PBEsol on HSE06 geometries predicts that an N vacancy (charge +3; 3.4 Å into the GaN from the interface; nearest its centre are Ga at 2.4 Å, Ga at 2.4 Å and Ga at 2.4 Å) in a stack of GaN(1-100) with an overlayer of SiO2 (remark: atoms' shifts narrowly missed their lab check; one small model of the interface) has an initial-state Ga 2p binding-energy shift caused by the defect (one atom 2.4 Å from the defect's centre, the lower in value of 2 sorts there) of 1.94 eV, an initial-state Ga 2p binding-energy shift caused by the defect (mean over 2 atoms 2.4 Å from the defect's centre, the higher in value of 2 sorts there) of 2.08 eV, an initial-state Ga 2p binding-energy shift caused by the defect (one atom 2.8 Å from the defect's centre) of 1.80 eV, an initial-state N 1s binding-energy shift caused by the defect (mean over 4 atoms 3.2 Å from the defect's centre, the lower in value of 2 sorts there) of 1.36 eV, an initial-state N 1s binding-energy shift caused by the defect (mean over 4 atoms 3.2 Å from the defect's centre, the higher in value of 2 sorts there) of 1.49 eV and an initial-state Ga 2p binding-energy shift caused by the defect (one atom 3.2 Å from the defect's centre) of 1.35 eV.